Calculated properties

r2SCAN meta-GGA predicts that zirconium impurity on a silicon site at a pure-edge Lomer dislocation in cubic Si in Fd-3m, cubic (Burgers vector 1/2⟨110⟩, line along ⟨110⟩, glide plane (001), core structure: 5/7 ring, one defect per 15.4 Å of line) (remark: the crystal between the cell's cores is strongly sheared) has a distance from Zr to its nearest atom (at the core, charge 0) of 2.59 Å, a Löwdin charge of Zr (at the core, charge 0) of 0.62 e, a distance of its best site from the core's centre (charge 0) of 4.4 Å and an excess Voronoi volume of its best site in the clean core (charge 0) of 1.9 %.
GGA-PBEsol gives Zr replacing Ta at a ⟨100⟩ dislocation of edge character in cubic Ta in Im-3m, cubic (Burgers vector ⟨100⟩, line along ⟨011⟩, glide plane (011), one defect per 9.3 Å of line) a distance from Zr to its nearest atom (in the bulk) of 2.89 Å and a Löwdin charge of Zr (in the bulk) of -0.04 e.